Relaxed structures from a DFT study of these cases:
- a Ga dangling bond (backed by three N) with added Br near the interface of Si3N4 on the polar faces of GaN
- a Ga dangling bond (backed by three N) near the interface of Si3N4 on the polar faces of GaN

They can include metastable forms and reference structures, such as a clean host or a free molecule. Learned potentials proposed many of the starting structures, and made any amorphous part.

A periodic cell (BrGa75H20N146Si50), relaxed in HSE06:
292
Lattice="11.4786 0 0 -0.4415 11.4701 0 -0.2932 -0.2245 23.9293" pbc="T T T"
H 7.224 10.3 0.019
N 10.158 1.23 0.447
N 0.024 6.628 0.54
N 9.181 4.402 0.686
N 6.992 1.964 0.814
N 3.836 2.713 0.841
N 0.757 3.566 0.838
N 6.133 4.982 0.766
N 2.164 8.855 0.826
N 10.535 9.633 0.778
N 4.302 11.086 0.78
N 1.683 0.431 0.855
N 3.054 5.775 0.875
N 8.303 7.355 0.923
N 5.263 8.076 0.888
N 7.412 10.4 1.004
Ga 8.737 2.5 1.248
Ga 10.131 7.838 1.343
Ga 9.226 10.968 1.306
Ga 6.527 0.269 1.444
Ga 3.374 0.899 1.447
Ga 0.401 1.679 1.355
Ga 5.689 3.173 1.401
Ga 10.947 4.876 1.412
Ga 4.751 6.26 1.406
Ga 1.777 7.027 1.354
Ga 0.837 10.179 1.379
Ga 2.58 4.082 1.459
Ga 7.846 5.561 1.455
Ga 3.915 9.334 1.484
Ga 6.997 8.611 1.551
N 0.351 1.74 3.33
N 8.797 2.506 3.261
N 10.962 4.833 3.33
N 1.686 7.085 3.338
N 10.102 7.842 3.304
N 9.216 10.934 3.283
N 6.532 0.191 3.396
N 3.474 0.944 3.399
N 5.652 3.26 3.362
N 2.567 3.999 3.401
N 7.875 5.548 3.374
N 4.814 6.315 3.374
N 3.909 9.359 3.403
N 0.81 10.118 3.353
N 7.002 8.607 3.454
Ga 7.013 1.995 3.937
Ga 1.679 0.447 3.968
Ga 10.085 1.232 3.975
Ga 3.899 2.732 4.013
Ga 0.797 3.511 3.979
Ga 9.209 4.266 3.975
Ga 6.102 5.03 4.007
Ga 3.022 5.807 3.964
Ga -0.055 6.599 4.008
Ga 8.35 7.331 4.01
Ga 5.23 8.078 4.045
Ga 2.119 8.854 4
Ga 10.524 9.642 3.959
Ga 7.456 10.421 3.992
Ga 4.343 11.152 4.042
N 1.683 0.452 5.945
N 10.083 1.217 5.936
N 7.011 1.985 5.906
N 0.801 3.513 5.93
N 9.213 4.272 5.926
N 6.116 5.034 5.946
N 3.022 5.807 5.929
N 2.128 8.863 5.944
N 10.518 9.638 5.915
N 7.457 10.404 5.942
N 3.901 2.742 5.966
N -0.069 6.58 5.955
N 8.341 7.339 5.951
N 5.23 8.086 5.977
N 4.345 11.151 5.987
Ga 6.572 0.207 6.564
Ga 3.446 0.961 6.59
Ga 0.366 1.736 6.582
Ga 8.761 2.49 6.572
Ga 5.684 3.244 6.559
Ga 2.568 4.029 6.565
Ga 10.975 4.787 6.582
Ga 7.883 5.55 6.557
Ga 4.782 6.293 6.588
Ga 1.71 7.079 6.583
Ga 10.099 7.872 6.593
Ga 7.003 8.62 6.568
Ga 3.891 9.353 6.579
Ga 0.801 10.131 6.576
Ga 9.215 10.905 6.596
N 6.573 0.194 8.52
N 0.365 1.739 8.546
N 8.755 2.496 8.526
N 5.689 3.241 8.504
N 2.563 4.031 8.518
N 10.989 4.787 8.535
N 7.881 5.562 8.495
N 4.787 6.278 8.537
N 1.714 7.082 8.527
N 10.104 7.894 8.543
N 6.995 8.623 8.514
N 3.888 9.328 8.514
N 0.802 10.111 8.535
N 3.45 0.959 8.561
N 9.217 10.903 8.557
Ga 3.912 2.794 9.12
Ga 9.205 4.296 9.124
Ga -0.056 6.595 9.134
Ga 8.332 7.349 9.118
Ga 5.235 8.069 9.132
Ga 4.361 11.103 9.078
Ga 1.65 0.417 9.152
Ga 10.076 1.225 9.179
Ga 6.994 1.976 9.176
Ga 0.833 3.511 9.221
Ga 6.132 5.015 9.152
Ga 3.011 5.798 9.195
Ga 2.13 8.853 9.203
Ga 7.449 10.392 9.182
Ga 10.54 9.666 9.272
N 9.202 4.333 11.049
N 8.341 7.37 11.033
N 4.333 11.049 11.01
N 1.657 0.384 11.1
N 10.058 1.237 11.12
N 6.991 1.956 11.146
N 3.915 2.793 11.065
N 6.142 4.979 11.103
N 3.005 5.793 11.144
N -0.059 6.627 11.055
N 5.245 8.038 11.07
N 0.838 3.516 11.223
N 2.143 8.831 11.168
N 7.43 10.39 11.153
Ga 3.471 0.935 11.344
N 10.546 9.73 11.307
Ga 10.967 4.857 11.65
Ga 6.481 0.154 11.723
Ga 8.775 2.558 11.699
Ga 7.873 5.616 11.715
Ga 4.799 6.244 11.711
Ga 10.087 7.885 11.735
Ga 6.998 8.581 11.704
Ga 3.929 9.271 11.733
Ga 0.363 1.69 11.802
Ga 5.67 3.212 11.777
Ga 1.674 7.044 11.819
Ga 2.613 4.038 11.929
Ga 9.126 10.997 11.865
Ga 0.915 10.097 11.989
H 0.278 1.436 13.347
N 6.124 0.001 13.559
Br 3.354 1.111 13.609
N 8.966 2.939 13.55
N 10.804 5.19 13.583
N 8.086 5.762 13.629
N 5.013 6.108 13.608
N 9.988 7.803 13.631
N 6.979 8.273 13.595
N 1.397 7.119 13.739
N 4.038 8.693 13.736
N 2.963 4.283 13.82
N 9.033 -0.004 13.948
N 5.61 3.165 13.878
H -0.011 4.524 14.009
N 1.484 9.789 13.988
H 6.574 3.435 14.095
Si 9.164 4.565 14.075
H 4.247 9.626 14.118
Si 8.393 7.404 14.154
Si 5.484 7.618 14.196
Si -0.223 6.828 14.267
Si 4.566 4.654 14.373
H 0.474 2.623 14.488
Si 2.36 8.341 14.489
H 9.326 10.973 14.501
Si 5.59 1.332 14.601
Si 6.965 11.181 14.641
Si 8.841 1.714 14.725
N 0.562 3.391 15.154
N 7.263 1.374 15.294
Si 2.184 3.906 15.292
Si 0.855 10.584 15.301
N 1.485 0.781 15.648
N 9.219 4.321 15.739
N 10.636 10.634 15.731
N 10.097 1.834 15.934
N 3.342 2.743 15.935
N 5.687 7.654 15.906
N 8.46 7.844 15.863
N 4.691 0.473 16.012
N -0.396 6.779 16.02
N 6.597 10.177 15.952
N 4.695 4.828 16.11
Si 10.624 3.454 16.174
N 2.807 8.044 16.173
Si -0.134 0.785 16.354
Si 3.018 1.17 16.375
H 9.049 5.103 16.356
N 1.942 5.252 16.418
Si 7.035 8.585 16.448
Si 9.796 7.571 16.907
Si 4.374 7.926 16.907
N 1.264 9.985 16.925
Si 4.537 3.347 17.026
Si 5.284 10.859 16.965
H 6.405 2.052 17.086
Si 3.435 5.393 17.221
Si 0.485 5.746 17.165
Si -0.378 10.176 17.341
N 11.065 4.203 17.621
Si 2.51 9.15 17.618
N 4.248 9.563 17.552
N 5.703 2.371 17.758
H 6.804 6.041 17.852
N 2.587 1.348 18.007
N 10.28 8.893 17.966
N -0.158 0.289 18.061
N 9.395 6.416 18.096
N 4.056 6.699 18.111
N 6.864 0.116 18.207
N 3.502 4.018 18.246
N 7.08 8.758 18.164
H 2.004 0.631 18.407
N 0.597 6.741 18.598
H 8.749 2.127 18.677
Si 7.925 5.98 18.805
Si 7.371 10.346 18.901
Si 2.673 2.743 18.979
N 9.647 2.195 19.147
Si 10.06 3.878 19.062
Si 5.919 1.273 19.174
N 8.352 4.416 19.347
Si 10.561 6.504 19.382
N 2.107 8.836 19.353
Si 10.353 0.669 19.463
N 8.97 10.653 19.541
Si 6.494 8.11 19.726
Si 10.101 9.282 19.665
Si 4.269 6.268 19.832
Si 1.597 7.258 19.95
N 4.979 -0.064 19.966
N 1.286 3.027 19.988
N 10.924 4.971 20.085
N 3.798 2.303 20.17
N 5.427 4.899 20.195
N 2.557 5.855 20.284
N 7.494 6.847 20.255
N 9.892 7.756 20.335
N 4.89 7.913 20.283
N 6.63 9.737 20.329
N 6.396 2.474 20.391
Si 7.108 4.041 20.448
N 2.136 0.308 20.535
Si 1.117 4.655 20.625
N -0.028 9.875 20.61
Si 1.718 10.053 20.593
Si 3.771 0.73 20.813
Si 4.898 3.362 20.781
Si 4.781 9.732 20.81
Si 1.129 1.594 21.071
H -0.384 10.688 21.125
N 10.989 0.923 21.165
Si 8.684 7.358 21.478
H 0.149 8.217 21.512
N 0.692 7.356 21.561
N 3.143 9.879 21.68
Si 7.261 10.081 21.922
N 8.367 0.269 22.161
N 7.363 4.3 22.183
N 0.766 4.826 22.331
N 8.196 8.729 22.33
N 4.521 3.633 22.436
N 9.539 6.017 22.369
N 5.531 10.141 22.41
H 7.563 0.811 22.492
N 4.075 0.933 22.488
Si 9.803 1.251 22.517
N 10.118 3.026 22.531
N 1.674 2.3 22.551
H 5.494 6.119 22.572
Si -0.176 6.229 22.647
Si 8.968 4.389 22.842
Si 5.789 4.722 22.946
Si 3.427 2.402 23.049
Si 0.375 3.348 23.047
Si 4.054 10.823 22.961
H 1.929 8.631 23.735
H 10.169 9.388 23.689
H 7.959 7.289 23.843
H 5.009 7.906 23.8

A periodic cell (BrGa75H20N146Si50, charge +2), relaxed in HSE06:
292
Lattice="11.4786 0 0 -0.4415 11.4701 0 -0.2932 -0.2245 23.9293" pbc="T T T"
H 7.221 10.303 0.019
N 10.162 1.234 0.445
N 0.028 6.634 0.536
N 9.183 4.406 0.682
N 6.994 1.968 0.804
N 3.842 2.719 0.839
N 0.76 3.571 0.837
N 6.133 4.986 0.76
N 2.169 8.861 0.819
N 10.538 9.639 0.772
N 4.303 11.094 0.779
N 1.685 0.443 0.891
N 3.054 5.778 0.903
N 8.304 7.359 0.919
N 5.265 8.081 0.884
N 7.414 10.404 1.002
Ga 8.736 2.505 1.252
Ga 10.128 7.845 1.343
Ga 9.227 10.97 1.307
Ga 6.534 0.274 1.449
Ga 0.386 1.696 1.365
Ga 5.697 3.178 1.407
Ga 10.946 4.882 1.414
Ga 4.768 6.269 1.409
Ga 1.768 7.042 1.36
Ga 0.835 10.171 1.379
Ga 3.393 0.909 1.459
Ga 2.577 4.071 1.468
Ga 7.85 5.567 1.454
Ga 3.919 9.339 1.485
Ga 7 8.616 1.552
N 0.353 1.744 3.332
N 8.799 2.509 3.259
N 10.965 4.837 3.33
N 1.69 7.089 3.336
N 10.106 7.846 3.301
N 0.814 10.124 3.347
N 9.219 10.938 3.281
N 6.535 0.197 3.396
N 3.476 0.949 3.402
N 5.655 3.264 3.363
N 2.57 4.005 3.402
N 7.876 5.551 3.371
N 4.814 6.317 3.371
N 3.912 9.364 3.401
N 7.004 8.611 3.453
Ga 7.016 1.998 3.942
Ga 1.681 0.452 3.974
Ga 10.084 1.235 3.976
Ga 3.905 2.737 4.019
Ga 0.797 3.517 3.983
Ga 9.21 4.27 3.974
Ga 6.106 5.033 4.008
Ga 3.025 5.812 3.97
Ga -0.055 6.603 4.007
Ga 8.352 7.335 4.009
Ga 5.234 8.083 4.044
Ga 2.124 8.86 4.001
Ga 10.524 9.646 3.957
Ga 7.458 10.424 3.993
Ga 4.348 11.154 4.045
N 1.686 0.455 5.948
N 10.086 1.221 5.935
N 7.014 1.989 5.909
N 0.806 3.516 5.933
N 9.215 4.276 5.925
N 6.118 5.038 5.947
N 3.024 5.809 5.932
N 8.344 7.342 5.949
N 2.131 8.866 5.944
N 10.522 9.642 5.913
N 7.46 10.408 5.942
N 3.904 2.744 5.971
N -0.065 6.582 5.953
N 5.232 8.088 5.976
N 4.347 11.154 5.99
Ga 6.575 0.21 6.563
Ga 3.449 0.962 6.592
Ga 0.368 1.738 6.581
Ga 8.765 2.494 6.57
Ga 5.687 3.247 6.558
Ga 2.57 4.031 6.566
Ga 10.977 4.791 6.579
Ga 7.886 5.554 6.553
Ga 4.785 6.297 6.587
Ga 1.711 7.082 6.581
Ga 10.101 7.875 6.587
Ga 7.007 8.622 6.563
Ga 3.894 9.355 6.577
Ga 0.803 10.134 6.574
Ga 9.217 10.909 6.591
N 6.575 0.196 8.523
N 0.369 1.742 8.548
N 8.76 2.499 8.525
N 5.69 3.244 8.51
N 2.568 4.031 8.526
N 10.993 4.79 8.535
N 7.883 5.565 8.494
N 4.788 6.28 8.54
N 1.718 7.082 8.528
N 10.106 7.896 8.539
N 6.997 8.625 8.512
N 3.891 9.331 8.517
N 0.805 10.114 8.536
N 3.453 0.96 8.572
N 9.22 10.906 8.556
Ga 1.649 0.42 9.148
Ga 3.916 2.792 9.114
Ga 9.207 4.299 9.117
Ga 6.137 5.02 9.142
Ga -0.055 6.598 9.128
Ga 8.335 7.352 9.11
Ga 5.24 8.072 9.124
Ga 4.366 11.104 9.074
Ga 10.079 1.227 9.173
Ga 7.001 1.977 9.166
Ga 0.832 3.513 9.214
Ga 3.014 5.801 9.188
Ga 2.132 8.854 9.193
Ga 7.453 10.393 9.171
Ga 10.54 9.666 9.258
N 9.204 4.337 11.046
N 8.344 7.374 11.03
N 4.334 11.05 11.02
N 1.659 0.388 11.11
N 10.064 1.242 11.12
N 6.997 1.958 11.144
N 3.919 2.786 11.081
N 6.146 4.985 11.104
N -0.057 6.631 11.053
N 5.248 8.039 11.07
N 7.433 10.393 11.149
N 0.841 3.519 11.229
N 3.01 5.792 11.155
N 2.144 8.83 11.165
Ga 3.47 0.923 11.329
N 10.547 9.731 11.3
Ga 10.964 4.863 11.64
Ga 6.489 0.156 11.71
Ga 8.781 2.562 11.691
Ga 5.685 3.219 11.748
Ga 7.88 5.622 11.705
Ga 4.807 6.249 11.699
Ga 10.088 7.889 11.725
Ga 7.003 8.586 11.694
Ga 3.93 9.269 11.718
Ga 0.361 1.694 11.804
Ga 1.673 7.049 11.805
Ga 9.132 10.998 11.844
Ga 2.617 4.034 11.893
Ga 0.91 10.096 11.966
H 0.286 1.456 13.357
N 8.962 2.948 13.548
N 6.13 0.02 13.555
Br 3.353 1.189 13.631
N 10.794 5.201 13.578
N 8.075 5.771 13.629
N 5.004 6.115 13.613
N 9.99 7.811 13.627
N 6.979 8.284 13.592
N 1.408 7.107 13.742
N 4.041 8.693 13.735
N 9.037 0.004 13.944
N 5.639 3.179 13.894
N 3.002 4.261 13.852
H -0.025 4.532 13.997
N 1.493 9.784 13.983
H 6.61 3.45 14.085
Si 9.157 4.574 14.072
H 4.249 9.631 14.108
Si 8.394 7.413 14.151
Si 5.488 7.636 14.193
Si -0.229 6.832 14.264
Si 4.624 4.659 14.391
H 0.476 2.656 14.472
Si 2.37 8.34 14.484
H 9.331 10.974 14.489
Si 5.644 1.363 14.577
Si 6.976 11.182 14.632
Si 8.855 1.717 14.714
N 0.555 3.415 15.151
N 7.279 1.379 15.3
Si 2.147 3.965 15.317
Si 0.851 10.571 15.294
N 1.497 0.776 15.644
N 9.211 4.334 15.74
N 10.637 10.643 15.727
N 10.105 1.847 15.928
N 5.691 7.659 15.904
N 8.464 7.852 15.861
N 6.598 10.184 15.946
N 4.717 0.533 16.002
N 3.295 2.792 15.966
N -0.393 6.792 16.018
N 4.721 4.831 16.125
Si 10.614 3.471 16.176
N 2.812 8.043 16.175
Si -0.142 0.789 16.349
Si 3.027 1.171 16.341
H 9.041 5.118 16.353
N 1.949 5.29 16.427
Si 7.041 8.59 16.448
Si 9.798 7.58 16.907
Si 4.383 7.942 16.905
N 1.262 9.987 16.917
Si 4.552 3.372 17.043
Si 5.313 10.878 16.966
H 6.413 2.05 17.097
Si 3.443 5.422 17.232
Si 0.474 5.768 17.175
Si -0.378 10.182 17.341
N 4.236 9.597 17.511
N 11.077 4.214 17.619
Si 2.503 9.156 17.622
N 5.664 2.32 17.742
H 6.818 6.047 17.842
N 2.57 1.368 17.974
N 10.279 8.902 17.964
N -0.138 0.302 18.057
N 9.407 6.424 18.097
N 4.072 6.719 18.114
N 6.868 0.124 18.212
N 3.496 4.027 18.235
N 7.073 8.769 18.163
H 1.837 0.729 18.266
N 0.601 6.757 18.602
H 8.746 2.138 18.705
Si 7.934 5.987 18.801
Si 7.379 10.35 18.907
Si 2.675 2.746 18.986
N 9.661 2.204 19.14
Si 10.068 3.886 19.062
Si 5.91 1.254 19.201
N 8.362 4.421 19.34
N 2.12 8.843 19.348
Si 10.566 6.514 19.391
Si 10.36 0.678 19.466
N 8.979 10.664 19.531
Si 6.505 8.117 19.732
Si 10.105 9.288 19.667
Si 4.28 6.282 19.843
N 4.984 -0.079 19.969
N 1.309 3.033 19.997
Si 1.603 7.266 19.954
N 3.845 2.284 20.119
N 10.939 4.976 20.083
N 5.43 4.899 20.171
N 2.568 5.861 20.274
N 7.499 6.848 20.252
N 9.894 7.765 20.338
N 4.897 7.922 20.286
N 6.641 9.742 20.333
N 6.412 2.482 20.368
Si 7.124 4.049 20.446
N 2.142 0.321 20.51
Si 1.128 4.663 20.63
N -0.019 9.882 20.6
Si 1.723 10.063 20.585
Si 3.775 0.723 20.81
Si 4.908 3.365 20.77
Si 4.787 9.727 20.823
Si 1.132 1.592 21.075
H -0.378 10.691 21.122
N 10.995 0.925 21.163
Si 8.689 7.361 21.483
H 0.157 8.22 21.51
N 0.699 7.358 21.557
N 3.143 9.89 21.676
Si 7.268 10.086 21.929
N 8.37 0.275 22.161
N 7.366 4.302 22.177
N 0.78 4.829 22.335
N 8.198 8.731 22.331
N 4.518 3.635 22.419
N 9.546 6.017 22.363
N 5.533 10.144 22.412
H 7.571 0.809 22.518
N 4.077 0.939 22.48
Si 9.805 1.254 22.522
N 10.125 3.03 22.526
N 1.676 2.293 22.556
H 5.492 6.115 22.556
Si -0.171 6.233 22.65
Si 8.973 4.391 22.843
Si 5.792 4.722 22.944
Si 0.375 3.35 23.048
Si 4.058 10.83 22.964
Si 3.432 2.405 23.052
H 1.934 8.634 23.729
H 10.168 9.392 23.684
H 7.957 7.295 23.841
H 5.014 7.912 23.796
